First-principles data

According to transition-state theory on r2SCAN+rVV10, the reaction Hf(NMe2)4 → C8H23HfN4* + H* (by C-H scission; Hf(NMe2)4 = tetrakis(dimethylamido)hafnium) at a full inhibitor layer of methoxytrimethylsilane (bound by SiMe3(OMe) → SiC4H11O* + ½ H2; 2.5 per nm²), less one molecule per cell, on bare Ru(0001) slab (1.57 nm² periodic slab, gas held at 10 Pa) (remark: not checked against measurements; a higher saddle may lie on the way; an unconfirmed saddle; the inhibitors move aside, over an unknown barrier; with estimated vibrations) has an Arrhenius E_a of the reaction from the adsorbed state at 250 °C of 0.29 eV, a base-10 logarithm of the Arrhenius A factor for reaction from the adsorbed precursor state in s⁻¹ at 250 °C of 13.1, a log10 of the rate constant from the adsorbed state in s⁻¹ at 250 °C of 10.3 and a base-10 logarithm of the reactive sticking coefficient, 250 °C of 0.0.
At the r2SCAN + T-matrix and Boltzmann transport level, C replacing B (C_B) in BN (boron nitride) in F-43m (charge 0, 1 unpaired e⁻, defect conc. 1E20/cm³) (remark: this method missed its lab check; leaves out scattering by the defect's spin or reorientation) shows an average phonon-defect scattering rate at 3 THz of 0.040 ns⁻¹, an average phonon-defect scattering rate at 4 THz of 0.13 ns⁻¹, an average phonon-defect scattering rate at 6 THz of 0.76 ns⁻¹, an average phonon-defect scattering rate at 8 THz of 3.0 ns⁻¹, an average phonon-defect scattering rate at 12 THz of 29 ns⁻¹ and an average phonon-defect scattering rate at 16 THz of 67 ns⁻¹.
According to r2SCAN+rVV10 with PBEsol's Born charges and ε∞, TiO2 (anatase, 16 f.u.) with 2 of the Ti sites occupied by Bi and 1 of the O sites vacant (lowest-energy configuration found, relaxed to zero stress, space group P-1, parent anatase axes with a ≤ b, single domain at 0 K and constant strain) (remark: this method missed its lab check; the anatase cell is partly reconstructed) has a ⟨ε_s⟩ of 37.9, an ε_s along a of 35.9, a b-axis static dielectric constant of 45.8 and a static dielectric tensor component ε_cc of 32.0.
At the HSE06 on r2SCAN geometries level, an O atom (bonded to 4 In at 2.11 to 2.21 Å) in amorphous In-Ga-Zn oxide (In:Ga:Zn = 4:1:1) (defect-free, quenched sample 1) (remark: such values missed their lab check; a learned potential made the glass) shows a ¹⁷O quadrupole coupling constant (C_Q) of -1.61 MHz.